According to transition-state theory on r2SCAN+rVV10, (cyclopentadienyl)tris(dimethylamido)hafnium adsorbed on a full inhibitor layer of butanoic acid (bound by nPrCOOH → C4H7O* + O* + ½ H2; 4.0 per nm²), less one molecule per cell, on W(110) (clean surface) (cell footprint 1.48 nm², gas pressure set to 10 Pa) (remark: not checked against measurements; with estimated vibrations) has a log10 of the equilibrium fractional coverage by the intact molecule, ignoring reactions (250 °C) of -2.0.